{"compound": "amorphous Ga-Zn oxide (Ga:Zn = 1:2)", "system": "Zn atom (bonded to 4 O; 3.92 Å from the defect) at an O vacancy holding one H (charge +1; as H on metal; the missing O was bonded to 1 Ga and 2 Zn; nearest metals Ga at 1.7 Å, Zn at 1.9 Å, Zn at 3.3 Å, Zn at 3.3 Å and Ga at 3.3 Å)", "method": "LAK on r2SCAN geometries", "remark": "such values missed their lab check; a learned potential made the glass", "⁶⁷Zn quadrupole coupling constant (C_Q) [MHz]": 20.8}
{"compound": "amorphous phase of In-Ga-Zn-O with 5:1:6 cation stoichiometry", "system": "Zn atom (bonded to 4 O; 2.68 Å from the defect) at an O vacancy with one H 2.1 Å away (charge -1; as H on metal; the missing O was bonded to 2 In and 2 Zn; the metals nearest to the vacant site are In at 1.4 Å, Zn at 2.2 Å, Zn at 2.6 Å, Zn at 2.7 Å and In at 2.7 Å)", "method": "r2SCAN meta-GGA", "remark": "such values missed their lab check; a learned potential made the glass; the structure isn't a minimum in HSE06; it may ionize in a larger cell; metals trap two of the electrons, and in HSE06 such forms are almost never as stable as charge +1; the sign means little, as η is near 1", "⁶⁷Zn quadrupole coupling constant (C_Q) [MHz]": 12.6, "EFG tensor asymmetry": 0.98}
{"compound": "gallium zinc oxide (amorphous, 1 Ga per 1 Zn)", "system": "Zn atom (bonded to 4 O; 3.24 Å from the defect) at interstitial H (charge -1; as a hydroxyl; nearest metals Zn at 2.2 Å, Zn at 2.5 Å, Ga at 2.7 Å, Ga at 2.8 Å and Ga at 3.0 Å)", "method": "HSE06 on r2SCAN geometries", "remark": "such values missed their lab check; a learned potential made the glass; metals trap two of the electrons", "⁶⁷Zn quadrupole coupling constant (C_Q) [MHz]": 22.3}
{"compound": "gallium zinc oxide (amorphous, 1 Ga per 5 Zn)", "system": "Zn atom (bonded to 4 O; 3.84 Å from the defect) at an O vacancy (charge 0; the missing O was bonded to 1 Ga and 2 Zn; nearest metals Zn at 1.6 Å, Zn at 1.6 Å, Ga at 2.4 Å, Zn at 2.7 Å and Zn at 2.8 Å)", "method": "HSE06 on r2SCAN geometries", "remark": "such values missed their lab check; a learned potential made the glass", "⁶⁷Zn quadrupole coupling constant (C_Q) [MHz]": 14.7}
{"compound": "amorphous phase of In-Ga-Zn-O with 3:1:2 cation stoichiometry", "system": "Zn atom (bonded to 5 O; 3.56 Å from the defect) at interstitial H (charge +1; as a hydroxyl; nearest metals In at 2.4 Å, In at 2.4 Å, Ga at 2.4 Å, Zn at 2.6 Å and Zn at 3.2 Å)", "method": "HSE06 on r2SCAN geometries", "remark": "such values missed their lab check; a learned potential made the glass; the sign means little, as η is near 1", "⁶⁷Zn quadrupole coupling constant (C_Q) [MHz]": -12.7}
{"compound": "amorphous phase of In-Ga-Zn-O with 2:1:3 cation stoichiometry", "system": "Zn atom (bonded to 4 O; 2.70 Å from the defect) at an O vacancy holding two H (charge +2; as one H on metal and a hydroxyl; the missing O was bonded to 1 Ga and 3 Zn; nearest metals Zn at 1.9 Å, Zn at 2.0 Å, Zn at 2.3 Å, Ga at 3.1 Å and Zn at 3.4 Å)", "method": "LAK on r2SCAN geometries", "remark": "such values missed their lab check; a learned potential made the glass", "⁶⁷Zn quadrupole coupling constant (C_Q) [MHz]": -21.6}
{"compound": "indium zinc oxide (amorphous, 1 In per 3 Zn)", "system": "Zn atom (bonded to 4 O; 2.59 Å from the defect) at interstitial H (charge -1; as H on metal; nearest metals Zn at 1.6 Å, Zn at 1.7 Å, Zn at 2.0 Å, Zn at 2.6 Å and Zn at 3.4 Å)", "method": "r2SCAN meta-GGA", "remark": "such values missed their lab check; a learned potential made the glass; usually not the lowest form at this charge", "⁶⁷Zn quadrupole coupling constant (C_Q) [MHz]": -20.1, "EFG tensor asymmetry": 0.64}
{"compound": "amorphous In-Ga-Zn oxide (In:Ga:Zn = 2:3:1)", "system": "Zn atom (bonded to 4 O; 3.23 Å from the defect) at interstitial H (charge -1; as a hydroxyl; nearest metals Ga at 2.5 Å, In at 2.7 Å, Ga at 2.9 Å, In at 2.9 Å and Ga at 3.1 Å)", "method": "HSE06 on r2SCAN geometries", "remark": "such values missed their lab check; a learned potential made the glass; metals trap two of the electrons, and in HSE06 such forms are almost never as stable as charge +1", "⁶⁷Zn quadrupole coupling constant (C_Q) [MHz]": 19.3}
{"compound": "amorphous phase of In-Ga-Zn-O with 1:1:2 cation stoichiometry", "system": "Zn atom (bonded to 3 O at 1.87 to 1.99 Å), quenched sample no. 7, free of defects", "method": "r2SCAN with semicore states", "remark": "such values missed their lab check; a learned potential made the glass", "⁶⁷Zn quadrupole coupling constant (C_Q) [MHz]": 51.6}
{"compound": "amorphous phase of In-Ga-Zn-O with 1:1:4 cation stoichiometry", "system": "Zn atom (bonded to 5 O at 1.92 to 2.39 Å), quenched sample no. 5, free of defects", "method": "LAK on r2SCAN geometries", "remark": "such values missed their lab check; a learned potential made the glass", "⁶⁷Zn quadrupole coupling constant (C_Q) [MHz]": -27.4}
{"compound": "amorphous phase of In-Ga-Zn-O with 5:1:3 cation stoichiometry", "system": "Zn atom (bonded to 4 O; 3.68 Å from the defect) at interstitial H (charge -1; as H on metal; nearest metals Zn at 1.7 Å, In at 1.9 Å, Zn at 2.6 Å, In at 3.2 Å and In at 3.3 Å)", "method": "HSE06 on r2SCAN geometries", "remark": "such values missed their lab check; a learned potential made the glass; usually not the lowest form at this charge; includes a lasting rearrangement of the glass", "⁶⁷Zn quadrupole coupling constant (C_Q) [MHz]": 21.9}
{"compound": "gallium zinc oxide (amorphous, 2 Ga per 1 Zn)", "system": "Zn atom (bonded to 4 O; 3.39 Å from the defect) at an O vacancy holding two H (charge +2; as one H on metal and a hydroxyl; the missing O was bonded to 2 Ga and 1 Zn; nearest metals Zn at 1.7 Å, Ga at 1.8 Å, Ga at 3.1 Å, Ga at 3.3 Å and Ga at 3.3 Å)", "method": "LAK on r2SCAN geometries", "remark": "such values missed their lab check; a learned potential made the glass; includes a lasting rearrangement of the glass", "⁶⁷Zn quadrupole coupling constant (C_Q) [MHz]": 28.3}
{"compound": "amorphous phase of In-Ga-Zn-O with 1:3:6 cation stoichiometry", "system": "Zn atom (bonded to 4 O; 2.53 Å from the defect) at an O vacancy holding two H (charge +2; as one H on metal and a hydroxyl; the missing O was bonded to 2 Ga and 1 Zn; nearest metals Ga at 1.8 Å, Ga at 1.9 Å, Zn at 2.6 Å, Zn at 3.2 Å and Ga at 3.4 Å)", "method": "LAK on r2SCAN geometries", "remark": "such values missed their lab check; a learned potential made the glass; the sign means little, as η is near 1", "⁶⁷Zn quadrupole coupling constant (C_Q) [MHz]": -30.3}
{"compound": "amorphous phase of In-Ga-Zn-O with 1:4:1 cation stoichiometry", "system": "Zn atom (bonded to 4 O; 3.70 Å from the defect) at an O vacancy holding two H (charge 0; as two H on metals; the missing O was bonded to 1 In, 1 Ga and 1 Zn; nearest metals Zn at 2.1 Å, Ga at 2.2 Å, In at 2.6 Å, Ga at 2.8 Å and Zn at 3.1 Å)", "method": "LAK on r2SCAN geometries", "remark": "such values missed their lab check; a learned potential made the glass", "⁶⁷Zn quadrupole coupling constant (C_Q) [MHz]": 25.0}
{"compound": "indium zinc oxide (amorphous, 1 In per 2 Zn)", "system": "Zn atom (neighbours O at 1.92, 1.94, 2.01 and 2.11 Å; nearest metal Zn at 2.67 Å; 2.46 Å from the defect) at an O vacancy (charge +2; the missing O was bonded to 5 Zn; nearest metals Zn at 2.0 Å, Zn at 2.1 Å, Zn at 2.1 Å, Zn at 2.5 Å and Zn at 2.5 Å)", "method": "LAK on r2SCAN geometries", "remark": "such values missed their lab check; a learned potential made the glass; includes a lasting rearrangement of the glass", "⁶⁷Zn quadrupole coupling constant (C_Q) [MHz]": 22.4, "EFG tensor asymmetry": 0.80}
{"compound": "amorphous In-Zn oxide (In:Zn = 1:1)", "system": "Zn atom (bonded to 4 O; 3.06 Å from the defect) at interstitial H (charge -1; as a hydroxyl; nearest metals Zn at 2.4 Å, Zn at 2.5 Å, Zn at 2.8 Å, Zn at 2.8 Å and Zn at 2.8 Å)", "method": "LAK on r2SCAN geometries", "remark": "such values missed their lab check; a learned potential made the glass; it may ionize in a larger cell; metals trap two of the electrons, and in HSE06 such forms are almost never as stable as charge +1", "⁶⁷Zn quadrupole coupling constant (C_Q) [MHz]": -16.4}